First-principles data

r2SCAN run on Tl2GeSe3 (P-1), (001) biaxial strain, ε = +1.5% finished: longest center-to-vertex distance in the Ge coordination polyhedron = 2.419 Å, (001) out-of-plane strain = -0.994 %
r2SCAN run on GeSi7 (Cm), (010) biaxial strain, ε = -0.8% finished: longest center-to-vertex distance in the Ge coordination polyhedron = 2.386 Å, (010) out-of-plane strain = 0.389 %
r2SCAN run on SnGe2SeTe2 (Cm), +1.5% axial strain in the [010] direction (remark: doubtful) finished: longest center-to-vertex distance in the Ge coordination polyhedron = 3.560 Å
r2SCAN run on Ge6Se5Te (C2/m), under an applied pressure of 4 GPa finished: longest center-to-vertex distance in the Ge coordination polyhedron = 2.878 Å, change in cell volume = -7.991 %
r2SCAN run on Mn5CuGe2 (Amm2), -2% axial strain in the [010] direction finished: longest center-to-vertex distance in the Ge coordination polyhedron = 2.739 Å, mean transverse normal strain = 0.727 %
r2SCAN run on AuGe4 (Ccce), (010) biaxial strain, ε = +2.4% finished: longest center-to-vertex distance in the Ge coordination polyhedron = 2.725 Å
r2SCAN run on Hf3GeO (Cmcm), -1.2% axial strain in the [100] direction finished: longest center-to-vertex distance in the Ge coordination polyhedron = 2.808 Å, mean transverse normal strain = 0.402 %
r2SCAN run on ZrTi3Co2Ni2Ge4 (Pm), under an applied pressure of 3 GPa finished: longest center-to-vertex distance in the Ge coordination polyhedron = 2.742 Å, change in cell volume = -1.688 %
r2SCAN run on Ba3Ga2Ge2 (Immm), (001) biaxial strain, ε = -1.2% finished: longest center-to-vertex distance in the Ge coordination polyhedron = 2.568 Å, (001) out-of-plane strain = 0.803 %
r2SCAN+rVV10 run on Ge2SeTe (Pmn21) finished: longest center-to-vertex distance in the Ge coordination polyhedron = 2.747 Å
PBEsol run on Ce3Pt4Ge2Si2 (Immm), under an applied pressure of 1.5 GPa finished: longest center-to-vertex distance in the Ge coordination polyhedron = 2.458 Å, change in cell volume = -1.138 %
r2SCAN run on Sr2Ge3Se8 (C2/m), under an applied pressure of 2 GPa finished: longest center-to-vertex distance in the Ge coordination polyhedron = 2.653 Å, change in cell volume = -3.976 %
HSE06 run on Ge6SSe3Te2 (P3m1), (0001) biaxial strain, ε = +3% (remark: doubtful: the result may have an error that comes from the set-up or the analysis) finished: longest center-to-vertex distance in the Ge coordination polyhedron = 3.114 Å
r2SCAN run on Ba3Sr3Pb2SbGe3 (C2), (010) biaxial strain, ε = -1% finished: longest center-to-vertex distance in the Ge coordination polyhedron = 2.888 Å, (010) out-of-plane strain = 0.650 %
HSE06 run on GeSi5 (C222), (001) biaxial strain, ε = +3% finished: longest center-to-vertex distance in the Ge coordination polyhedron = 2.424 Å, (001) out-of-plane strain = -2.207 %
r2SCAN run on Zr3Ni4Ge4 (Immm), +1.2% biaxial strain in the (001) plane finished: longest center-to-vertex distance in the Ge coordination polyhedron = 2.889 Å, (001) out-of-plane strain = -0.712 %
r2SCAN run on TiPdGe (Pnma), under an applied pressure of 10 GPa finished: longest center-to-vertex distance in the Ge coordination polyhedron = 2.750 Å, change in cell volume = -5.244 %
r2SCAN run on Mg2Ge (Pnma), (001) biaxial strain, ε = +1.6% finished: longest center-to-vertex distance in the Ge coordination polyhedron = 3.126 Å, (001) out-of-plane strain = -0.682 %
r2SCAN run on TiMoGe (Pnma) finished: longest center-to-vertex distance in the Ge coordination polyhedron = 2.825 Å
r2SCAN run on Cu2GeTe3 (Imm2), -0.5% axial strain in the [001] direction finished: longest center-to-vertex distance in the Ge coordination polyhedron = 2.710 Å
r2SCAN run on Hf2TiNi4Ge4 (Immm), -0.8% axial strain in the [010] direction finished: longest center-to-vertex distance in the Ge coordination polyhedron = 2.850 Å, mean transverse normal strain = 0.214 %
HSE06 run on Ge4SeTe3 (Pm), under an applied pressure of 6 GPa finished: longest center-to-vertex distance in the Ge coordination polyhedron = 3.159 Å, change in cell volume = -11.74 %
r2SCAN run on La4Ir3Ge (Pmm2), under an applied pressure of 4.5 GPa finished: longest center-to-vertex distance in the Ge coordination polyhedron = 2.585 Å, change in cell volume = -4.592 %
r2SCAN run on Ge7C (Pmm2), (010) biaxial strain, ε = +3% finished: longest center-to-vertex distance in the Ge coordination polyhedron = 2.528 Å, (010) out-of-plane strain = -1.049 %
r2SCAN run on Ti2SiGe (C2/m), (100) biaxial strain, ε = +1% finished: longest center-to-vertex distance in the Ge coordination polyhedron = 3.157 Å
r2SCAN run on Ba3Ge2Si2 (Immm) finished: longest center-to-vertex distance in the Ge coordination polyhedron = 2.495 Å
r2SCAN run on ZrTa3Pt2Ge4 (Cm), +0.5% axial strain in the [001] direction finished: longest center-to-vertex distance in the Ge coordination polyhedron = 2.955 Å, mean transverse normal strain = -0.178 %
r2SCAN run on ZrNb2Ti3Ge2Si (Amm2) finished: longest center-to-vertex distance in the Ge coordination polyhedron = 2.812 Å
HSE06 run on Ba4Sr3MgGe4 (Pm), (001) biaxial strain, ε = +0.75% finished: longest center-to-vertex distance in the Ge coordination polyhedron = 3.845 Å, (001) out-of-plane strain = -0.790 %
r2SCAN run on Sc4Mn2Fe2Si3Ge (Pm), (010) biaxial strain, ε = -3% finished: longest center-to-vertex distance in the Ge coordination polyhedron = 2.778 Å, (010) out-of-plane strain = 2.477 %
r2SCAN run on Sn2Ge3Se2Te3 (Imm2), -1.5% axial strain in the [001] direction finished: longest center-to-vertex distance in the Ge coordination polyhedron = 3.507 Å, mean transverse normal strain = 0.305 %
HSE06 run on AuInGeSe2S2 (C2), +1.6% axial strain in the [100] direction finished: longest center-to-vertex distance in the Ge coordination polyhedron = 2.371 Å, mean transverse normal strain = -0.366 %